When orthorhombic Pt₂Al (Pnma) is calculated with RPBE (remark: +1.16 eV on another face), the RPBE adsorption energy difference ΔE_H − ΔE_CO is 0.91 eV. We ran RPBE on monoclinic Hf₃CuSi₃ (C2/m) (remark: +0.92 eV on another face) and found that its RPBE adsorption energy difference ΔE_H − ΔE_CO is 0.65 eV.